Simulation summary

[r2SCAN on PBEsol geometries] ZrN (Fm-3m), randomly placed Ti atoms on Zr sites, 2.9 per 100 lattice sites, or 6% of the Zr sites: approx. Zr share of PDOS(EF) = 72 %, approx. N share of PDOS(EF) = 16 %, approx. Ti share of PDOS(EF) = 11 %